DFT results

TiV₃Ru₄ intermetallic (space group Im-3m, #229) / PBEsol / excess enthalpy over a mechanical mixture of Pm-3m VRu and Pm-3m TiRu 6.496 meV atom⁻¹ / Hill-averaged Poisson ratio 0.330 / aggregate compressional wave velocity VP 6.477 km s⁻¹ / transverse acoustic velocity vT in polycrystalline form 3.261 km s⁻¹ / Debye temperature ΘD from the average sound velocity 458.9 K